| formula | symmetry | case | functional | result |
|---|---|---|---|---|
| Al6GaP7 | I-4m2, No. 119 | - | PET-OMat-S+D3(BJ) (machine-learned potential) | shear modulus (Hill average) 47.83 GPa; Young's modulus (Hill average) 121.2 GPa; elastic constant C11 160.3 GPa; elastic constant C12 35.04 GPa; elastic constant C13 65.25 GPa; elastic constant C33 129.6 GPa |
| Zn2CaLi | F-43m, No. 216 | - | MACE-MPA-0 (machine-learned potential) | shear modulus (Hill average) 7.36 GPa; Young's modulus (Hill average) 20.76 GPa; elastic constant C11 54.69 GPa; elastic constant C12 30.03 GPa; elastic constant C44 5.14 GPa; Poisson's ratio (Hill average) 0.410 |
| ordered W0.25Mo0.75C | Pmm2, No. 25 | - | SevenNet-0 (machine-learned potential) | shear modulus (Hill average) 136.8 GPa; Young's modulus (Hill average) 364.4 GPa; Poisson's ratio (Hill average) 0.332; longitudinal speed of sound in a polycrystal 7.283 km/s; transverse speed of sound in a polycrystal 3.654 km/s; elastic Debye temperature 556.7 K |
| Ni4Co2FeMn | Pmm2, No. 25 | - | MEAM (force field) | shear modulus (Hill average) 78.89 GPa; Young's modulus (Hill average) 208.3 GPa |
| MnWB2 | Amm2 | - | PET-OMat-S (machine-learned potential) | shear modulus (Hill average) 163.2 GPa; Young's modulus (Hill average) 409.0 GPa; Poisson's ratio (Hill average) 0.253; longitudinal speed of sound in a polycrystal 6.596 km/s; transverse speed of sound in a polycrystal 3.791 km/s; elastic Debye temperature 591.4 K |
| SnTi2BaO6 | Fm-3m, No. 225 | - | MACE-MPA-0 (machine-learned potential) | shear modulus (Hill average) 94.63 GPa; Young's modulus (Hill average) 240.7 GPa; elastic constant C11 287.9 GPa; elastic constant C12 119.4 GPa; elastic constant C44 102.3 GPa |
| L12 PdFe3 | Pm-3m, No. 221 | - | MACE-MPA-0 (machine-learned potential) | shear modulus (Hill average) 39.59 GPa; Young's modulus (Hill average) 108.5 GPa; elastic constant C11 156.9 GPa; elastic constant C12 130.2 GPa; elastic constant C44 78.61 GPa; Poisson's ratio (Hill average) 0.370 |
| SnSiS4 | I-4 | - | PET-OMat-S (machine-learned potential) | shear modulus (Hill average) 10.76 GPa; Young's modulus (Hill average) 26.34 GPa; elastic constant C11 31.44 GPa; elastic constant C12 -1.29 GPa; elastic constant C13 15.67 GPa; elastic constant C33 28.63 GPa |
| Al2GaSb3 | I-4m2, No. 119 | - | PBEsol | shear modulus (Hill average) 29.53 GPa; Young's modulus (Hill average) 74.75 GPa; elastic constant C11 97.90 GPa; elastic constant C12 22.14 GPa; elastic constant C13 39.43 GPa |
| Cs3P | Fm-3m, No. 225 | P = 2 GPa | PBE+D3(BJ) | shear modulus (Hill average) 7.18 GPa; Young's modulus (Hill average) 19.60 GPa; elastic constant C11 25.83 GPa; elastic constant C12 23.28 GPa; elastic constant C44 18.27 GPa |
| ordered Sn0.4Ge0.3Si0.3 | Imm2, No. 44 | - | PET-OMAD-S (machine-learned potential) | shear modulus (Hill average) 27.56 GPa; Young's modulus (Hill average) 71.16 GPa; Poisson's ratio (Hill average) 0.291; Vickers hardness (empirical estimate) 4.162 GPa; longitudinal speed of sound in a polycrystal 4.364 km/s; transverse speed of sound in a polycrystal 2.370 km/s |
| Hf5TaN6 | Amm2 | - | SevenNet-0 (machine-learned potential) | shear modulus (Hill average) 110.9 GPa; Young's modulus (Hill average) 296.1 GPa; Poisson's ratio (Hill average) 0.335; longitudinal speed of sound in a polycrystal 5.668 km/s; transverse speed of sound in a polycrystal 2.826 km/s; elastic Debye temperature 417.9 K |
| TaSbS8 | P422 | - | PET-OMat-S (machine-learned potential) | shear modulus (Hill average) 29.72 GPa; Young's modulus (Hill average) 73.36 GPa; elastic constant C11 108.2 GPa; elastic constant C12 34.33 GPa; elastic constant C13 8.52 GPa; elastic constant C33 98.76 GPa |
| GeS | R3m, No. 160 | - | MACE-MPA-0 (machine-learned potential) | shear modulus (Hill average) 20.29 GPa; Young's modulus (Hill average) 53.01 GPa; elastic constant C11 90.15 GPa; elastic constant C12 32.66 GPa; elastic constant C13 37.61 GPa; elastic constant C33 43.58 GPa |
| Sn2Cu3Ni3 | Pm, No. 6 | - | PET-OMat-S (machine-learned potential) | shear modulus (Hill average) 44.51 GPa; Young's modulus (Hill average) 120.5 GPa; Poisson's ratio (Hill average) 0.353; longitudinal speed of sound in a polycrystal 4.606 km/s; transverse speed of sound in a polycrystal 2.195 km/s; elastic Debye temperature 308.1 K |
| ordered InTe0.5Se0.5 | R3m, No. 160 | - | PET-OMat-S+D3(BJ) (machine-learned potential) | shear modulus (Hill average) 14.19 GPa; Young's modulus (Hill average) 35.79 GPa; elastic constant C11 55.76 GPa; elastic constant C12 20.03 GPa; elastic constant C13 11.59 GPa; elastic constant C33 35.01 GPa |